Simulation summary

With PBEsol, we obtain for a neutral vacant titanium site (site 2 of 3) in monoclinic ZrTi5N6 [#12] (36-atom cell, from the pure elements) a formation energy of 4.00 eV. Calculations on a neutral O interstitial in zinc-blende ZnS [F-43m] (32-atom cell, from the pure elements) with LDA yield a formation energy of -0.03 eV. With r2SCAN, we obtain for a neutral F vacancy in K2GeF6 [P-3] (27-atom cell, from the pure elements) a formation energy of 5.31 eV. With PBE, we obtain for a neutral vacant oxygen site (4-fold site) in monoclinic SrAg4CdO4 [#5] (30-atom cell, from the pure elements) a formation energy of 1.93 eV. Calculations on a neutral Nb vacancy (site 1 of 3) in TaNb3P4 [P1] (24-atom cell, from the pure elements) with PBEsol yield a formation energy of 4.87 eV. With MACE-MPA-0 (machine-learned potential), we obtain for neutral interstitial oxygen in rhombohedral Ba2CuO2Cl [#166] (24-atom cell, from the pure elements) a formation energy of -1.22 eV. Calculations on neutral rhodium on the lead site (8-fold site) in rhombohedral Rh3Pb2Se2 [#166] (28-atom cell, from the pure elements) with PBEsol yield a formation energy of 2.47 eV. Calculations on neutral zirconium on the hafnium site (site 3 of 3) in orthorhombic ordered Zr0.25Hf0.75O2 [#47] (24-atom cell, from the pure elements) with PW91 (remark: doubtful: it includes the strain energy of another functional's geometry) yield a formation energy of 0.11 eV.